PBEsol+D3(BJ) predicts that dyscrasite (Ag3Sb) (Pmm2, no. 25) has an electronic density of states near the Fermi level (within about 0.4 eV) of 0.269 states/eV per atom.

vdW-DF-C09 predicts that the vanadium molybdenum nitride VMo3N4 (P-3m1, no. 164) has an electronic density of states near the Fermi level (within about 0.4 eV) of 0.443 states/eV per atom.

DFT (PBE) predicts that ScAl3N4 (P-43m) has a D_calc of 3.252 g/cm³, a mean nearest-neighbour distance of 1.946 angstrom, a lattice constant a of 4.529 angstrom, an avg. distance from Al to its 4 NNs of 1.930 angstrom and an avg. distance from Sc to its 4 NNs of 2.063 angstrom.

PET-OMat-S+D3(BJ) (machine-learned potential) predicts that a neutral V_Se center (6-fold site) in Sb2Se2Te (R3m, no. 160) (35 atoms per supercell, pure elements as reference) has a defect formation energy of 1.9 eV.

B3LYP predicts that a neutral In_Sb center in indium antimonide (P3m1, no. 156) (36 atoms/cell) has a maximum site-projected spin moment of 0.000 μ_B.

DFT-LDA gives a Ge_Al center in calcium lanthanum aluminum oxide CaLaAlO4 (I4mm, no. 107) (on 1 of 5 sublattice sites) (remark: doubtful) a net μ_spin per cell of 0.000 μ_B and a maximum site-projected spin moment of 0.000 μ_B.

DFT (PBE) gives cadmium metaarsenate (P-31m, no. 162) (remark: doubtful: it includes the strain energy of another functional's geometry) a heat of formation of -1.0 eV per atom.

DFT (r2SCAN) gives a neutral N vacancy (site 1 of 3) in ZrTiNbN3 (Imm2) (30-atom cell) a mean outward NN displacement Δr around the defect of 0.034 angstrom and a maximum host-atom displacement of 0.062 angstrom.

PET-OMat-S (machine-learned potential) predicts that a neutral Hf vacancy in a sheet of HfS2 (36-atom cell, Hf-rich) has a defect formation energy of 6.1 eV.

PBE0 gives zinc-site boron (next to 1 S and 3 Te) in Zn4SSeTe2 (No. 156) (sublattice concentration 1/16) a calculated max. energy gap near E_F of 1.419 eV and a calculated energy gap between occupied and unoccupied states of 0.000 eV.

DFT (PBEsol) predicts that NbTaAsP (010) (Imm2, no. 44) (slab thickness = 6.8 Å) has an electronic density of states near the Fermi level (within about 0.2 eV) of 0.599 states/eV per atom.

PBE+D3(BJ) gives WMoTe4 (Pm) an electronic density of states near the Fermi level (within about 0.4 eV) of 0.324 states/eV per atom.

DFT (r2SCAN) predicts that a neutral V_Si center (4-fold site) in ruthenium palladium silicide RuPdSi4 (R-3m, no. 166) (24 atoms per supercell, pure elements as reference) has a defect formation energy of 0.9 eV.

RPBE gives the molybdenum chromium silicide MoCrSi2 (P21, no. 4) an electronic density of states near the Fermi level (within about 0.2 eV) of 0.884 states/eV per atom.

DFT (PBEsol) gives a neutral V_Si center (next to 2 Co and 2 Ni) in cobalt nickel silicide Co3NiSi8 (Cmmm, no. 65) (24 atoms/cell) an electronic density of states near the Fermi level (within about 0.4 eV) of 0.383 states/eV per atom.

DFT (r2SCAN) predicts that a neutral Si_i center in Co4Zr6GeSi5 (Cm, no. 8) (48 atoms/cell) has an electronic density of states near the Fermi level (within about 0.4 eV) of 0.654 states/eV per atom.